{"compound": "Ta3Si5C8", "space_group": "Pm", "system": "Sb substituting for Si (site 4 of 5), 1 in 10", "method": "r2SCAN-L", "density of states within about 0.4 eV of the Fermi level [states/eV per atom]": 0.296}
{"compound": "Al4 As3 Ga6 N1 P6", "space_group": "#5", "method": "r2SCAN", "volume [Å³ per atom]": 19.8}
{"compound": "(110)-oriented Mg1 Rh1 Sb1 surface", "space_group": "#216", "system": "t_film = 13.1 Å", "method": "HSE06", "theoretical band gap [eV]": 0.00}
{"compound": "(100)-oriented C2 Hf1 Ta1 surface", "space_group": "#129", "system": "t_film = 9.6 Å", "method": "HSE06", "theoretical band gap [eV]": 0.00}
{"compound": "BaCuAs", "space_group": "I41md", "system": "(100) surface, 6.6 Å film", "method": "rev-vdW-DF2", "remark": "doubtful: it includes the strain energy of another functional's geometry", "surface energy [J/m²]": 1.00}
{"compound": "chalcopyrite silver aluminum telluride", "system": "substitutional Ru impurity at the Ag site, 10% Ru doping", "method": "r2SCAN", "net spin moment of the cell [μB]": 3, "largest spin moment on one atom [μB]": 2.111}
{"compound": "Mo1 S2 Se2 Ta1", "space_group": "#10", "system": "two-dimensional crystal, 1 layer thick", "method": "HSEsol", "density of states within about 0.2 eV of the Fermi level [states/eV per atom]": 0.304}
{"compound": "In2Ga2BAs5", "space_group": "R3m", "method": "PBEsol", "bulk modulus [GPa]": 67}
{"compound": "(101̄0)-oriented Ir1 La1 surface", "space_group": "#194", "system": "t_film = 7.7 Å", "method": "TM", "remark": "doubtful: it includes the strain energy of another functional's geometry", "surface energy [J/m²]": 1.12}
{"compound": "Mg1 O6 Pt3", "space_group": "#65", "method": "GW (G0W0 from PBEsol)", "theoretical widest gap near the Fermi level [eV]": 1.177, "theoretical gap between filled and empty levels [eV]": 1.177}
{"compound": "Ni5 Pd1 Ti2", "space_group": "#139", "method": "PBEsol", "remark": "doubtful: the average over energy may be far from the value at the Fermi level itself, and can even change the other way", "density of states within about 0.4 eV of the Fermi level [states/eV per atom]": 0.821}
{"compound": "Au1 Sn1 Sr1 Zn2", "space_group": "#107", "system": "substitutional Ge impurity at the Sn site, 11.1% Ge doping", "method": "HSEsol", "density of states within about 0.4 eV of the Fermi level [states/eV per atom]": 0.290}
{"compound": "Cd5SSe3Te", "space_group": "R3m", "method": "Stillinger-Weber (force field)", "elastic constant C44 [GPa]": 27.30, "Poisson's ratio (Hill average)": 0.264, "longitudinal speed of sound in a polycrystal [km/s]": 3.993, "transverse speed of sound in a polycrystal [km/s]": 2.263, "elastic Debye temperature [K]": 246.0}
{"compound": "Al6 B1 P7", "space_group": "#160", "system": "neutral P vacancy (site 6 of 7), relative to the pure elements, supercell of 42 atoms", "method": "PBEsol", "defect formation energy [eV]": 3.83}
{"compound": "rutile tin dioxide", "space_group": "#136", "experimental value": "band gap = 3.5 eV (approximate)", "method": "HSE12", "theoretical smallest direct gap [eV]": 3.435}
{"compound": "Mg4 N8 Nb3 Zr1", "space_group": "#166", "system": "substitutional W impurity at the Nb site, 1 of 6 replaced", "method": "r2SCAN+SOC", "density of states within about 0.4 eV of the Fermi level [states/eV per atom]": 0.288}